Q: What does DFT-HSE06 give for MgAlNOF$_{6}$ in Ima2, orthorhombic?
A: The computed band gap is 3.5 eV.

Q: What does DD-r2SCANH with spin-orbit coupling give for Zr$_{2}$TiGeO$_{8}$ in I$\bar{4}$, tetragonal?
A: The excess of the least direct gap over the band gap by DD-r2SCANH is 0.30 eV.

Q: What does r2SCAN+U give for NbVO5 in Cc (remark: without LO-TO splitting)?
A: The top optical phonon is 1012 cm-1.

Task: estimate the DFT-HSE06 result for MnGa$_{2}$GeN$_{4}$ in Pmn2$_{1}$, orthorhombic.
Answer: net moment 0.0 μB/atom

Task: estimate the HSE06 with spin-orbit coupling result for TlBaPbBiAsF5 in R3m.
Answer: share of Rashba's pattern in the valence edge's spins in HSE06 100 %

Task: estimate the Meep, on r2SCAN result for NaSn$_{2}$S$_{4}$ in R$\bar{3}$m, rhombohedral.
Answer: wire-grid extinction ratio at 193 nm 25.3 dB and wire-grid transmittance at 193 nm 29 %

Q: What does Eliashberg theory (on r2SCAN's linear response, with PBEsol's spin-orbit correction) give for Sc2BiSe in R-3m?
A: The product of λ and the phonons' mean square energy in r2SCAN, with any correction for spin-orbit coupling is 145 meV² and the logarithmic mean energy of the phonons that couple is 15.4 meV.

Task: estimate the DFT-r2SCAN result for InGaF6 in Fm-3m.
Answer: energy of formation -2.8 eV/atom

Task: estimate the DFT-r2SCAN result for MgRh3Al2 in P4/mmm.
Answer: shear modulus 106 GPa and Young's modulus 265 GPa

Task: estimate the DFT-HSE06 result for RbLaSiO$_{4}$ in P2$_{1}$2$_{1}$2$_{1}$, orthorhombic (temperature: 300).
Answer: lattice thermal conductivity in its best direction at 300 K by the Boltzmann equation in HSE06 1.83 W/(m K), mean lattice thermal conductivity with one isotope of each element at 300 K by the Boltzmann equation in HSE06 1.69 W/(m K), share of the heat-carrying phonons' scattering that is by four-phonon collisions at 300 K by the Boltzmann equation in HSE06 7.0 %, free path beyond which half of the heat is carried at 300 K by the Boltzmann equation in HSE06 12.3 nm, lattice thermal conductivity along a at 300 K by the Boltzmann equation in HSE06 1.73 W/(m K) and lattice thermal conductivity along b at 300 K by the Boltzmann equation in HSE06 1.83 W/(m K)

Task: estimate the DFT-r2SCAN result for CaMg$_{4}$SnBi$_{2}$(106) surface in Amm2, orthorhombic.
Answer: surface energy 0.5 J/m2

Task: estimate the DFT-HSE06 result for Pt2VO6 in C2/m (temperature: 300).
Answer: share of the heat-carrying phonons' scattering that is by four-phonon collisions at 300 K by the Boltzmann equation in HSE06 3.7 % and free path beyond which half of the heat is carried at 300 K by the Boltzmann equation in HSE06 145.4 nm

Q: What does r2SCAN+U give for CsMnGaF$_{7}$ in C2, monoclinic (remark: the magnetic order is undecided)?
A: The largest atomic moment is 3.30 μB, the magnetisation is 0.31 T and the lead of parallel spins over the best other order is 0.0 meV per magnetic atom.

Q: What does strained cells' stresses (r2SCAN+rVV10) give for MgTe in P6$_{3}$/mmc, hexagonal (temperature: 900, bands: hse06, carriers: electrons, doping: 19)?
A: The longitudinal modulus, as AMSET was given it is 91 GPa.

Task: estimate the DFT-r2SCAN result for Mg$_{2}$NbS$_{2}$F$_{3}$ in P$\bar{6}$m2, hexagonal.
Answer: energy of formation -2.6 eV/atom

Task: estimate the r2SCAN+D4 result for ZrTe$_{2}$S in P2$_{1}$/m, monoclinic.
Answer: bulk modulus 21 GPa

Q: What does r2SCAN+rVV10 give for Ba$_{4}$InO(001) surface in Cmcm, orthorhombic (remark: perhaps lowered by a distortion)?
A: The surface energy is 0.5 J/m2.

Task: estimate the DFT-r2SCAN result for 9R-BaRuO$_{3}$.
Answer: shear modulus 45 GPa and Young's modulus 120 GPa

Task: estimate the DFT-HSE06 result for Rb3K3NaMg7H8F13 in Pmm2 (carriers: holes).
Answer: hole mass in HSE06, in the lightest direction 0.79 mₑ, assured density-of-states mass of the holes in HSE06 1.13 mₑ, complexity factor of the holes in HSE06 0.9, assured complexity factor of the holes in HSE06 0.9 and least vertical distance from the holes' band to the next, near its edge, in HSE06 1.79 eV

Q: What does DFT-r2SCAN give for Cu5Ga2Al3O10 in R-3m?
A: The volume is 10 Å³/atom.

Task: estimate the r2SCAN+rVV10 result for NaAlSb4 in Pnma, no. 62.
Answer: density 4.89 g/cm³, energy above competing phases 13 meV/atom and cohesive energy 2.89 eV/atom

Q: What does HSE06, on the structure from r2SCAN+U give for CrTaO$_{4}$ in P2/c, monoclinic?
A: The electronic permittivity is 4.98.

Task: estimate the r2SCAN+U+rVV10 result for CuSeCl$_{5}$ in C2, monoclinic.
Answer: energy of formation -0.5 eV/atom

Q: What does DFT-r2SCAN give for Hf$_{2}$Pt$_{2}$InSb in I$\bar{4}$2d, tetragonal?
A: The bulk modulus is 149 GPa.

Task: estimate the r2SCAN+rVV10 result for KYCu$_{2}$P$_{2}$ in P$\bar{3}$m1, trigonal.
Answer: bulk modulus 66 GPa

Task: estimate the DFT-r2SCAN result for WRe$_{2}$C$_{2}$ in P6$_{3}$/mmc, hexagonal.
Answer: volume 11 Å³/atom

Q: What does DFT-HSE06 give for AgMgF$_{5}$ in P$\bar{1}$, triclinic?
A: The computed least direct gap is 3.26 eV.

Q: What does Meep, on r2SCAN+D4 with the gap of HSE06 give for La2HPO2 in Cmcm (gap: HSE06)?
A: The mask's difference in best focus between two pitches is 13.8 nm and the contrast of the mask's dense lines is 99.8 %.

Task: estimate the DFT-r2SCAN result for the (001) surface of Ti3Co2Cu2Sb4 in P-4m2 (no spin) (remark: may be polar).
Answer: surface energy 1.0 J/m2

Q: What does r2SCAN+U give for Mg$_{6}$Ni$_{3}$Mn$_{2}$O$_{12}$ in C2, monoclinic?
A: The net moment is 0.3 μB/atom.

Task: estimate the DFT-r2SCAN result for HgGaAlGeAs$_{4}$(110) surface in Pc, monoclinic.
Answer: surface energy 0.5 J/m2

Task: estimate the r2SCAN+rVV10 result for A7 P in R-3m.
Answer: net moment 0.0 μB/atom